Simulation summary

crystal  space group  method  remark  result
TiMnRhPb  F-43m  optB88-vdW  -  V/N 15.6 Å3/atom
zirconium platinum aluminum antimonide (Zr2Pt2AlSb)  #122  r²SCAN  -  V/N 20.8 Å3/atom
LaInS2  P63/mmc  r²SCAN  -  computed smallest direct gap 2.160 eV
Co-Cu-Al compound Co2CuAl  #139  HSE06  doubtful: the cell isn't fully relaxed  V/N 12.4 Å3/atom